Simulation summary

cubic perovskite cesium zinc trifluoride by LDA (remark: doubtful: it includes the strain energy of another functional's geometry) => heat of formation -2.9 eV per atom
Ni₂RhAl₅ (Imm2, no. 44) by AM05 (remark: doubtful: it includes the strain energy of another functional's geometry) => heat of formation -0.5 eV per atom
KErO2 (R-3m) by vdW-DF2 (remark: doubtful: the cells may be in different spin or electronic states, so their differences needn't come from the stated change) => max. atomic spin moment ms 2.824 Bohr magnetons
CoI3 (C2/m), +0.8% uniaxial strain along [010] by rev-vdW-DF2 => mean atomic volume 31 A^3/atom